Calculated properties

C11H10N4 [#2] was studied in DFT-HSE06, where its calculated smallest direct band-gap energy Eg,dir equals 3.82 eV and its calculated band-gap energy (incl. SOC) equals 3.75 eV.
C18H20N2O6S2 [#5] was studied in r²SCAN+rVV10, where its formation energy per atom equals -0.3 eV atom⁻¹.
K5Hg3F12 [#189] was studied in DFT-r2SCAN, where its shortest Hg–F bond length equals 2.15 Å and its shortest K–F bond length equals 2.57 Å.
Within DFT-r2SCAN, Sr6Ag2Ga [#69] is found to have a per-atom electron population of the occupied Ag(4d) states of 9.9, a silver 4d band centre (filled states only, Fermi level at zero) of -4.87 eV, a per-atom electron population of the occupied Ga(4s) states of 1.7, a gallium 4s band centre (filled states only, Fermi level at zero) of -5.64 eV, a per-atom electron population of the occupied Ga(4p) states of 3.5 and a gallium 4p band centre (filled states only, Fermi level at zero) of -0.92 eV.
PdAgZn6 [#187] was studied in DFT-r2SCAN (remark: metallic, and in good metals electrons carry most of the heat), where its Pugh's ductility index (B/G) equals 3.04, its longitudinal wave velocity equals 4.36 km/s, its shear wave velocity equals 2.09 km/s, its mean acoustic wave velocity equals 2.35 km/s, its Debye temperature equals 288 K and its minimal lattice thermal conductivity (k_min) equals 0.81 W/(m K).
Within DFT-r2SCAN, CoNi7 [P-6m2] is found to have a stiffness matrix element C11 of 353 GPa, a stiffness matrix element C12 of 173 GPa, a stiffness matrix element C13 of 139 GPa, a stiffness matrix element C33 of 364 GPa and a stiffness matrix element C44 of 58.6 GPa.
CuGe2Te4 [#111] was studied in r²SCAN+rVV10, where its Ge quadrupolar coupling magnitude equals 2.67 MHz, its highest pure quadrupole resonance frequency of germanium equals 0.442 MHz, its electric field gradient (EFG) Vzz at tellurium nuclei equals -47.0 ×10²¹ V/m² and its Te quadrupolar asymmetry parameter ηQ equals 0.36.
Within r²SCAN+rVV10, LiBa2GaS4 [#11] is found to have a first-order pressure coefficient of the electronic gap of -64.0 meV/GPa, a calculated band-gap deformation potential dE_g/d ln V of 3.00 eV, a calculated volume deformation potential of the minimum direct band gap of 4.06 eV and a bulk modulus of elasticity of 46.9 GPa.
Within DFT-r2SCAN, Mg2RhIrO8 [#65] is found to have a N(EF) including spin-orbit coupling of 0.07 per eV per atom and a cohesive energy per atom with spin-orbit coupling (SOC) of 4.55 eV atom⁻¹.
Within r²SCAN+U shifted to the HSE06 gap, Ca5Mn4O9 [#8] is found to have a refractive index for 589 nm light polarised at an angle of 25° to the a-axis of 1.96, a principal refractive index at 589 nm (axis inclined 60° to c) of 1.97 and a refractive index for 589 nm light polarised at an angle of 6° to the b-axis of 1.97.
Within DFT-r2SCAN, LaAgOS [#54] is found to have an effective mass of holes in the a direction of 0.64 m0, a hole effective mass along [001] of 1.0 m0 and a mh* along b of 2.4 m0.
Within DFT-r2SCAN, RbAsP2O8 [#147] is found to have an As quadrupolar coupling magnitude of 3.39 MHz, a highest pure quadrupole resonance frequency of arsenic of 1.70 MHz, an electric field gradient (EFG) Vzz at phosphorus nuclei of -5.77 ×10²¹ V/m² and a P quadrupolar asymmetry parameter ηQ of 0.00.
Within r²SCAN+rVV10, CsAuCl3 [#221] is found to have a mean Cs Bader volume of 34.7 Å^3, a mean Au Bader volume of 18.3 Å^3 and a mean Cl Bader volume of 26.7 Å^3.
Within DFT-r2SCAN, recoil-free γ-ray resonance absorption by iridium-193 in NiIrGa [#8] is found to have a mean isomer shift δ with respect to metallic iridium of -0.56 mm/s.
NaCeTeS [#160] was studied in r²SCAN+rVV10, where its density of states effective mass for electrons equals 22 m0, its electron effective density of states (Nc) at 300 K equals 2.6e+21 per cm³, its energy distance to the next-lowest conduction band with the same spin orientation equals 0.01 eV, its hole DOS mass mdh equals 28 m0, its Nv at 300 K equals 3.7e+21 per cm³ and its VB1–VB2 splitting in the spin channel of the VBM equals 0.93 eV.
Within DFT-r2SCAN, Nb2MoGa2 [#127] is found to have a formation energy per atom of -0.3 eV atom⁻¹.